Simulation summary

oxygen vacancy (V_O) close to the interface between amorphous ZrO2 and amorphous Al2O3 (in the amorphous Al2O3, 0.1 Å away from interface 1) was studied in hybrid DFT (HSE06) (remark: one site in one model; one charge is only metastable; the glass itself may hold the carrier; the defect moves or rebonds away from this site; a nearby site is lower; a lower state of another sort isn't counted; this method missed its lab check), where its (+1/0) charge transition level above the a-ZrO2 VBM equals 5.44 eV.